DFT results

K at the Al position in AlN (charge -1, spin 1/2, about Cs symmetry, nucleus: Al with 4 N at 1.88 to 1.91 Å, 3.19 Å from the atom with the most spin) was studied in PBEsol on HSE06 geometries (remark: the isotropic part lacks core polarization), where its ²⁷Al isotropic hyperfine coupling constant equals 0.56 MHz and its ²⁷Al dipolar hyperfine coupling b (A_∥ = a_iso + 2b) equals 0.61 MHz.